First-principles data

SrBiS2F (P4/nmm) by PBE+D3(BJ) → lowest zone-center optical phonon frequency (negative if imaginary) 20.29 cm-1